α-cristobalite SiO2(101) with 4.9 single silanols per nm², etch step (*O)3SiBr + HCl(g) → (*O)3SiCl + HBr(g) (HCl replacing Br), 1.63 nm² cell by r2SCAN+rVV10 -> calculated E_gap (thin slab, incl. surface states, before reaction) 6.38 eV, calculated gap between the highest occupied and lowest unoccupied levels of the thin slab at the TS, including surface states 4.77 eV, calculated gap between the highest occupied and lowest unoccupied levels of the thin slab, surface states included, after the step and loss of any gaseous product 6.65 eV
amorphous InGaZnO_x (In/Ga/Zn molar ratio 3/1/1), O atom (bonded to 2 In and 1 Ga; 3.45 Å from the defect) at interstitial H (charge -1; as a hydroxyl; nearest metals In at 2.7 Å, In at 2.8 Å, In at 2.9 Å, Ga at 2.9 Å and Zn at 3.1 Å) by DFT-r2SCAN (remark: such values missed their lab check; a learned potential made the glass; it may ionize in a larger cell; metals trap two of the electrons, and in HSE06 such forms are almost never as stable as charge +1; includes a lasting rearrangement of the glass) -> nuclear quadrupole coupling constant C_Q of ¹⁷O 5.65 MHz, quadrupolar asymmetry parameter η_Q 0.46
amorphous form of InGaZnO4, In atom (bonded to 6 O; to 5 O without the defect; 3.93 Å from the defect) at interstitial H (charge -1; as H on metal; nearest metals Ga at 1.6 Å, In at 2.1 Å, In at 2.7 Å, Zn at 3.3 Å and In at 3.4 Å) by HSE06 on r2SCAN geometries (remark: such values missed their lab check, which had only other elements; a learned potential made the glass; usually not the lowest form at this charge; the sign means little, as η is near 1) -> C_Q (e²qQ/h) of ¹¹⁵In -242 MHz
reaction step RhCl3* + Al(N(CH3)2)3* → RhCl2* + Al(N(CH3)2)3Cl* on RhAl(110) with both Al and Rh in the terminating layer by rev-vdW-DF2 (remark: this method missed its lab check; only an estimate, as no saddle converged) -> E_act vs. separately adsorbed reactants 0.35 eV
gaseous CuCp(CO), name: carbonyl(cyclopentadienyl)copper by PBE0-D3(BJ)//ωB97X-D3(BJ) (remark: not checked against measurements; the ion is at best metastable) -> adiabatic electron affinity -0.05 eV, anion vertical detachment energy 0.90 eV
gas-phase dissociative ionization e⁻ + TiCl3(OiPr) → TiCl2(OiPr) + Cl⁺ + 2 e⁻ by ωB97M-V//ωB97X-D3(BJ) (remark: not checked against measurements) -> thermodynamic threshold (T = 0 K) 16.80 eV
gaseous SiHF3, name: trifluorosilane by ωB97X-D3(BJ) -> zero-point energy 0.491 eV, lowest harmonic frequency 299 1/cm, harmonic wavenumber of the highest-frequency mode 2382 1/cm
baddeleyite-type hafnium(IV) oxide, Mo_Hf defect, defects of charge +2, no scattering by free electrons or holes, mean over crystal directions by r2SCAN + T-matrix and Boltzmann transport (remark: this method missed its lab check on dopants that give free carriers; the defect's scattering is probably a little low; the host's anharmonic force constants fit less well than usual) -> lattice thermal conductivity (LTC) with 1 × 10^17 defects/cm^3 at T = 300 K 13.0 W/(m K), lattice thermal conductivity at 300 K for a defect concentration of 1 × 10¹⁸ cm⁻³ 13.0 W/(m K), phononic thermal conductivity at 300 K with 1 × 10¹⁹ defects per cubic centimetre 12.9 W/(m K), κ_ph (T = 300 K, N_def = 1 × 10²⁰ cm⁻³) 11.7 W/(m K), κ_ph (T = 300 K, n_def = 1 × 10²¹ cm⁻³) 7.45 W/(m K)
amorphous InGaZnO_x (In/Ga/Zn molar ratio 1/1/4), Zn atom (neighbours O at 1.91, 1.96, 1.96 and 2.15 Å; nearest metal Zn at 2.87 Å; 2.56 Å from the defect) at interstitial H (charge +1; as a hydroxyl; nearest metals Zn at 2.5 Å, Zn at 2.5 Å, Zn at 2.6 Å, Zn at 2.7 Å and Ga at 3.2 Å) by HSE06 ΔSCF on r2SCAN geometries (remark: not checked against measurements; a learned potential made the glass; without the cell's charged background, about 0.2 eV higher per unit of positive charge) -> Zn 2p core-level binding energy shift relative to the Zn average in the defect-free film 0.39 eV
SiH3Cl* → SiH2Cl* + H* on the Si-terminated Mo5Si3(110) surface by RPBE//rev-vdW-DF2 (remark: not checked against measurements) -> ΔE of reaction with adsorbates at infinite separation -0.73 eV
NiAl (110) surface, no adsorbates, etch step SF6(g) → 2 F (each on 1 Al) + SF4 (on 1 Ni), where the SF4 is held only through its F, with no bond from its S to the surface (SF6 breaking its S-F bond), surface area of 0.92 nm² per cell by transition-state theory on r2SCAN+rVV10 (remark: not checked against measurements; a structure isn't fully relaxed) -> log10 of the gas-surface reaction rate per open site in s⁻¹ at 1 Torr and 25 °C, gas phase as the initial state 0.3, log10 of the gas-surface reaction rate per open site in s⁻¹ at 1 Torr and 250 °C, gas phase as the initial state 1.8, log10 of the gas-surface reaction rate per open site in s⁻¹ at 1 Torr and 600 °C, gas phase as the initial state 2.8, log10 of the surface reaction rate constant in s⁻¹ at 25 °C, from the adsorbed state 7.6, log10 of the surface reaction rate constant in s⁻¹ at 250 °C, from the adsorbed state 10.2
C [Fd-3m], Ni on C's site, in its lowest form at each charge by DFT-HSE06 -> shift of the defect formation energy on -1.5% hydrostatic volume change, q = +1, Fermi level pinned at the valence band maximum 338 meV, shift of the defect formation energy on +1.5% hydrostatic volume change, q = +1, Fermi level pinned at the valence band maximum -330 meV, strain-induced change in formation energy of the defect in charge state +1 with the Fermi level at the valence band maximum, most favourable orientation, (001) biaxial strain of -2% 775 meV, strain-induced change in formation energy of the defect in charge state +1 with the Fermi level at the valence band maximum, most favourable orientation, (001) biaxial strain of +2% -649 meV, change in defect formation energy at -1% strain under uniaxial stress along [110] for charge state +1, most favorable orientation, Fermi level at the VBM 194 meV, change in defect formation energy at +1% strain under uniaxial stress along [110] for charge state +1, most favorable orientation, Fermi level at the VBM -240 meV
the aqueous cleavage of the Si-N bond of Si(NHSiH3)F2-NHSiH3 (a cluster model of silicon nitride) by HF with H3O⁺, 3 further explicit waters, etchant at 1 mol/L, its parts already together, associative path by ωB97M-V/SMD//B3LYP-D4 (remark: this method missed its lab check; a structure keeps a stray imaginary mode) -> G(TS1) − G(separated reactants) for Si–F bond formation with H transfer at 25 °C 40.6 kJ mol⁻¹
molybdenum [#229], under uniaxial tension along [221], all other stress components relaxed by DFT-r2SCAN -> d(Mo–Mo) (most elongated Mo–Mo bond, tensile strain ε = 0%) 2.729 Å, d(Mo–Mo) (most elongated Mo–Mo bond, tensile strain ε = 1%) 2.755 Å, d(Mo–Mo) (most elongated Mo–Mo bond, tensile strain ε = 2.5%) 2.794 Å, d(Mo–Mo) (most elongated Mo–Mo bond, tensile strain ε = 5%) 2.861 Å, d(Mo–Mo) (most elongated Mo–Mo bond, tensile strain ε = 7.5%) 2.930 Å, d(Mo–Mo) (most elongated Mo–Mo bond, tensile strain ε = 10%) 2.998 Å
the reaction TaI5* + Al* → TaI4* + AlI* on Al-terminated Al3Ta(110) by harmonic transition-state theory on RPBE//rev-vdW-DF2 (remark: the surface itself rearranges; close to its periodic image, so may depend on the cell's size) -> lg(k_rev/s⁻¹) at 300 °C, site-normalised, unit coverages 2.6
gaseous RuH2(dmbd)(CO)2, dmbd: 2,3-dimethylbutadiene by ωB97X-D3(BJ) (remark: a species has a lower, rearranged form) -> permanent electric dipole moment (μ) 2.88 D